Simulation summary

[r2SCAN + Boltzmann transport with electron-phonon scattering] L12 Pd3Sn (Pm-3m) (remark: this method missed its lab check on Hall coefficients for a constant mean free path): ordinary weak-field Hall coefficient at 295 K (negative if electron-like) = 59.7 ×10⁻¹⁰ m³/C, phonon-limited Hall mobility at 295 K = 250 cm²/(V s)
[HSE06 + Boltzmann transport with a constant mean free path] B33 ZrAl, r2SCAN structure, axes a < c < b (remark: the same calculation in r2SCAN missed its lab check; so anisotropic that a polycrystal's value can lie far from the mean): ordinary weak-field Hall coefficient at 295 K (negative if electron-like) (field along a) = 12.5 ×10⁻¹⁰ m³/C, ordinary weak-field Hall coefficient at 295 K (negative if electron-like) (field along b) = 1.12 ×10⁻¹⁰ m³/C, ordinary weak-field Hall coefficient at 295 K (negative if electron-like) (field along c) = 1.26 ×10⁻¹⁰ m³/C, ordinary weak-field Hall coefficient at 295 K (negative if electron-like) (averaged over directions) = 4.96 ×10⁻¹⁰ m³/C
[LAK + Boltzmann transport with a constant relaxation time] RhBe (Pm-3m), r2SCAN structure (remark: the same calculation in r2SCAN missed its lab check on Hall coefficients for a constant mean free path): ordinary weak-field Hall coefficient at 295 K (negative if electron-like) = 1.13 ×10⁻¹⁰ m³/C
[LAK + Boltzmann transport with a constant relaxation time] MgOs3B4 (Cmcm), r2SCAN structure, axes a < c < b (remark: the same calculation in r2SCAN missed its lab check on Hall coefficients for a constant mean free path; so anisotropic that a polycrystal's value can lie far from the mean): ordinary weak-field Hall coefficient at 295 K (negative if electron-like) (field along a) = -3.18 ×10⁻¹⁰ m³/C, ordinary weak-field Hall coefficient at 295 K (negative if electron-like) (field along b) = 1.75 ×10⁻¹⁰ m³/C, ordinary weak-field Hall coefficient at 295 K (negative if electron-like) (field along c) = -3.56 ×10⁻¹⁰ m³/C, ordinary weak-field Hall coefficient at 295 K (negative if electron-like) (averaged over directions) = -1.67 ×10⁻¹⁰ m³/C
[r2SCAN + Boltzmann transport with a constant mean free path] NaTl (P6_3/mmc), r2SCAN structure (remark: this method missed its lab check; so anisotropic that a polycrystal's value can lie far from the mean): ordinary weak-field Hall coefficient at 295 K (negative if electron-like) (field along a) = -103 ×10⁻¹⁰ m³/C, ordinary weak-field Hall coefficient at 295 K (negative if electron-like) (field along c) = -18.6 ×10⁻¹⁰ m³/C, ordinary weak-field Hall coefficient at 295 K (negative if electron-like) (averaged over directions) = -74.5 ×10⁻¹⁰ m³/C
[PBEsol + Boltzmann transport with a constant relaxation time] LuNiSn (Pnma), r2SCAN structure, axes b < a < c (remark: the same calculation in r2SCAN missed its lab check on Hall coefficients for a constant mean free path): ordinary weak-field Hall coefficient at 295 K (negative if electron-like) (field along a) = 6.83 ×10⁻¹⁰ m³/C, ordinary weak-field Hall coefficient at 295 K (negative if electron-like) (field along b) = 0.072 ×10⁻¹⁰ m³/C, ordinary weak-field Hall coefficient at 295 K (negative if electron-like) (field along c) = 2.98 ×10⁻¹⁰ m³/C, ordinary weak-field Hall coefficient at 295 K (negative if electron-like) (averaged over directions) = 3.29 ×10⁻¹⁰ m³/C
[LAK + Boltzmann transport with a constant relaxation time] CsTe2O6 (Fd-3m), r2SCAN structure (remark: the same calculation in r2SCAN missed its lab check on Hall coefficients for a constant mean free path; its Fermi surface is small, so slight doping could change this greatly; the mean Hall coefficient's sign depends on the scattering that is assumed): ordinary weak-field Hall coefficient at 295 K (negative if electron-like) = -13.3 ×10⁻¹⁰ m³/C
[r2SCAN + spin-orbit coupling + Boltzmann transport with a constant relaxation time] antiperovskite Ti3InC, r2SCAN structure (remark: the same calculation in r2SCAN missed its lab check on Hall coefficients for a constant mean free path): ordinary weak-field Hall coefficient at 295 K (negative if electron-like) = 1.97 ×10⁻¹⁰ m³/C
[PBEsol + Boltzmann transport with a constant relaxation time] BaPdAs (P-6m2), r2SCAN structure (remark: the same calculation in r2SCAN missed its lab check on Hall coefficients for a constant mean free path; without dispersion, so weakly bound layers or chains may lie too far apart; so anisotropic that a polycrystal's value can lie far from the mean): ordinary weak-field Hall coefficient at 295 K (negative if electron-like) (field along a) = 3.14 ×10⁻¹⁰ m³/C, ordinary weak-field Hall coefficient at 295 K (negative if electron-like) (field along c) = 5.28 ×10⁻¹⁰ m³/C, ordinary weak-field Hall coefficient at 295 K (negative if electron-like) (averaged over directions) = 3.85 ×10⁻¹⁰ m³/C
[PBEsol + Boltzmann transport with a constant relaxation time] ZrB12 (Fm-3m), r2SCAN structure (remark: the same calculation in r2SCAN missed its lab check on Hall coefficients for a constant mean free path): ordinary weak-field Hall coefficient at 295 K (negative if electron-like) = -2.44 ×10⁻¹⁰ m³/C
[HSE06 + Boltzmann transport with a constant relaxation time] filled skutterudite LaOs4P12 (Im-3), r2SCAN structure (remark: the same calculation in r2SCAN missed its lab check on Hall coefficients for a constant mean free path): ordinary weak-field Hall coefficient at 295 K (negative if electron-like) = 13.8 ×10⁻¹⁰ m³/C
[LAK + Boltzmann transport with a constant mean free path] CuZr2S4 (Fd-3m), r2SCAN structure (remark: the same calculation in r2SCAN missed its lab check): ordinary weak-field Hall coefficient at 295 K (negative if electron-like) = -8.20 ×10⁻¹⁰ m³/C